| Compound | Symmetry | Case | Functional | Result |
|---|---|---|---|---|
| Hf2ZrCo9 | C2/m | neutral Hf vacancy, 36-atom cell | r2SCAN | density of states within about 0.4 eV of the Fermi level 0.969 states/eV per atom; spin polarisation near the Fermi level -49.65 %; net spin moment of the cell 35.87 μB; largest spin moment on one atom 1.734 μB |
| TiHf2TaSe8 | C2/m | Te incorporated on the Se sublattice (next to 1 Hf and 2 Ta), 1/24 substitution | rVV10 | density of states within about 0.4 eV of the Fermi level 0.401 states/eV per atom |
| Mg2IrSi2 | P4/mbm | neutral Si-on-Mg antisite, 40-atom cell | HSE12s | density of states within about 0.4 eV of the Fermi level 0.153 states/eV per atom |
| BaPtSn3 | I4mm | neutral Pt monovacancy, supercell of 25 atoms | optB88-vdW | density of states within about 0.4 eV of the Fermi level 0.380 states/eV per atom |
| Rh3Ga4 | R-3m | - | HSE06 | density of states within about 0.4 eV of the Fermi level 0.355 states/eV per atom |
| La3Ir8In | Cm | - | BEEF-vdW | density of states within about 0.4 eV of the Fermi level 0.906 states/eV per atom |
| Sr3Pt8Zn | Cm | neutral Sr vacancy (next to 12 Pt and 4 Sr), 36-atom cell | HSE12s | density of states within about 0.4 eV of the Fermi level 0.393 states/eV per atom |
| PdNi2B | Cmcm | C incorporated on the B sublattice, 1/6 substitution | r2SCAN+SOC | density of states within about 0.4 eV of the Fermi level 0.645 states/eV per atom |
| V6RhCu | Pm-3 | Fe incorporated on the Rh sublattice, 1/4 substitution | PBEsol | density of states within about 0.4 eV of the Fermi level 1.029 states/eV per atom |
| IrCu7 | Fm-3m | Ag incorporated on the Cu sublattice (next to 10 Cu and 2 Ir), 1/28 substitution | HSE12s | density of states within about 0.4 eV of the Fermi level 0.291 states/eV per atom |
| PtAg3 | Pm-3m | Al incorporated on the Pt sublattice, 1/8 substitution | r2SCAN+rVV10 | density of states within about 0.4 eV of the Fermi level 0.248 states/eV per atom |
| TiGaAl | I41/amd | neutral Al monovacancy, supercell of 24 atoms | r2SCAN | density of states within about 0.4 eV of the Fermi level 0.467 states/eV per atom |
| TiPdGe | P-62m | Sb incorporated on the Pd sublattice, Sb doping level: 16.7% | v2-sregTM | density of states within about 0.4 eV of the Fermi level 0.711 states/eV per atom |
| Ir3Si | I4/mcm | - | HSE06 | density of states within about 0.4 eV of the Fermi level 0.388 states/eV per atom |
| Ta12Sn3Au | Fm-3 | - | optB88-vdW | density of states within about 0.4 eV of the Fermi level 1.068 states/eV per atom |
| La2Zn5Sn | P21/m | Ca substituting for La (15-fold site), 1 in 8 | r2SCAN+rVV10 | density of states within about 0.4 eV of the Fermi level 0.435 states/eV per atom |